Computed values

A ruthenium atom occupying a rhodium lattice site in monoclinic Ga3Rh2Sr2 (C2/m) (1-in-8 replacement) was studied in DFT-LDA (remark: doubtful: it includes the strain energy of another functional's geometry), where its energy of substitution equals 1.1 eV.

A cadmium atom occupying a germanium lattice site in chalcopyrite ZnGeP2 (I-42d) (1-in-8 replacement) was studied in DFT (PBEsol), where its energy of substitution equals 1.5 eV.

Within DFT (r2SCAN), an iridium atom occupying a cobalt lattice site in cubic Pt7Co (Fm-3m) (1-in-4 replacement) (remark: doubtful) is found to have an energy of substitution of 1.5 eV.

Within PET-MAD-S 1.6 (machine-learned potential), an aluminum atom occupying an indium lattice site (site 1 of 2) in a sheet of In2Te3 (1-in-14 replacement) (remark: doubtful: the result may have an error that comes from the set-up or the analysis) is found to have an energy of substitution of -0.1 eV.

A niobium atom occupying a copper lattice site (site 2 of 2) in tetragonal ZnCu2GeTe4 (I-4) (1-in-8 replacement) was studied in r²SCAN+D3(BJ), where its energy of substitution equals 1.5 eV.

Ir substituting for Sn in MnSn2 (I4/mcm) (1 in 16) was studied in MACE-MPA-0 (machine-learned potential), where its energy of substitution equals 0.7 eV.

A rhodium atom occupying a cobalt lattice site in tetragonal CoZr4P (P4/mcc) (1-in-4 replacement) was studied in MACE-MPA-0 (machine-learned potential), where its energy of substitution equals -0.9 eV.

Within r²SCAN+D3(BJ), a phosphorus atom occupying a selenium lattice site (site 4 of 4) in trigonal Ga3Se2S (P3m1) (1-in-12 replacement) is found to have an energy of substitution of 1.7 eV.

Cr substituting for Mo in MoO3-II (P21/m) (1 in 8) was studied in r²SCAN+rVV10, where its energy of substitution equals 2.1 eV.

Within SevenNet-l3i5 (machine-learned potential), Zn substituting for Al (site 2 of 4) in TiWPt2Al4 (Pmm2) (1 in 16) (remark: doubtful: it relaxed to a cell whose proportions differ from the given one's by over 8%) is found to have an energy of substitution of 0.3 eV.

A nickel atom occupying a copper lattice site in rhombohedral Cu2RhBa2 (R-3m) (1-in-14 replacement) was studied in DFT (PBEsol), where its energy of substitution equals -0.2 eV.

Within DFT (PBEsol), a gold atom occupying a zinc lattice site in tetragonal ZnBaGe3 (I4mm) (1-in-5 replacement) is found to have an energy of substitution of -0.7 eV.

Within PBEsol+D3(BJ), a tellurium atom occupying an arsenic lattice site in tetragonal ordered Mg0.5Hg0.5SiAs2 (I-4) (1-in-20 replacement) (remark: doubtful: it includes the strain energy of another functional's geometry) is found to have an energy of substitution of 1.0 eV.

Within DFT (PBEsol), a mercury atom occupying a gallium lattice site (next to 1 Ga and 3 Ir) in monoclinic Ga3IrSc3 (C2/m) (1-in-18 replacement) (remark: doubtful: it relaxed to a cell whose proportions differ from the given one's by over 8%) is found to have an energy of substitution of 1.0 eV.

Within DFT (r2SCAN), Bi substituting for Pt in CuPtF6 (R-3) (1 in 4) is found to have an energy of substitution of -4.1 eV.

Within DFT (PBEsol), a fluorine atom occupying an oxygen lattice site (next to 4 V) in cubic V2Si2O7 (Fd-3m) (1-in-28 replacement) is found to have an energy of substitution of 1.2 eV.

Within rVV10, Te substituting for At (site 3 of 3) in TaAt4 (C2/m) (1 in 24) is found to have an energy of substitution of 0.9 eV.

Within r²SCAN+D3(BJ)-ATM, a rubidium atom occupying a cesium lattice site in tetragonal ordered Cs0.5K0.5ClF (I4mm) (1-in-5 replacement) is found to have an energy of substitution of -0.1 eV.

Within DFT (r2SCAN), an indium atom occupying a tin lattice site (site 2 of 2) in tetragonal ordered Hg0.5Zn0.5SnSb2 (I-4) (1-in-8 replacement) is found to have an energy of substitution of -0.2 eV.

A gallium atom occupying a zinc lattice site in orthorhombic ZnCd2SSe2 (Cmc21) (1-in-6 replacement) was studied in MS-PBEl (remark: doubtful: it includes the strain energy of another functional's geometry), where its energy of substitution equals 1.2 eV.

Within r²SCAN+rVV10, a bismuth atom occupying a selenium lattice site (site 6 of 7) in monoclinic ordered W0.75Mo0.25S0.25Se1.75 (Pm) (1-in-14 replacement) is found to have an energy of substitution of 2.3 eV.

Within DFT (r2SCAN), a phosphorus atom occupying an oxygen lattice site (site 2 of 3) in clinopyroxene MgGeO3 (C2/c) (1-in-24 replacement) is found to have an energy of substitution of 6.8 eV.

An aluminum atom occupying a tin lattice site in orthorhombic SnIr2La5 (Fmmm) (1-in-4 replacement) was studied in PET-MAD-S 1.6 (machine-learned potential), where its energy of substitution equals 1.4 eV.

Within DFT (PBEsol), an yttrium atom occupying a lanthanum lattice site in tetragonal Al4NiLa2Ge2 (I4/mmm) (1-in-8 replacement) (remark: doubtful: it relaxed to a cell whose proportions differ from the given one's by over 8%) is found to have an energy of substitution of -0.1 eV.